Calculated properties

| compound | symmetry | system | functional | remark | a_iso(⁶⁷Zn) [MHz] | ⁶⁷Zn anisotropic hyperfine constant b (A∥ = a + 2b) [MHz] |
|---|---|---|---|---|---|---|
| wurtzite ZnO | P63mc | N on O's site next to a vacancy of Zn, charge +1, spin 1, about C1 symmetry, nucleus: Zn with 3 O at 1.92 to 1.95 Å and 1 N at 2.14 Å, 2.14 Å from the atom with the most spin | DD-PBE0 on HSE06 geometries | the isotropic part lacks core polarization | 18.0 | 3.13 |
| InGaZnO4 | P2/m | Li on Zn's site next to interstitial H, Ga and Zn ordered in rows, charge +1, spin 1/2, about C1 symmetry, nucleus: Zn with 4 O at 1.93 to 1.98 Å, 2.53 Å from the atom with the most spin | HSE06 | the isotropic part lacks core polarization | -16.7 | 1.83 |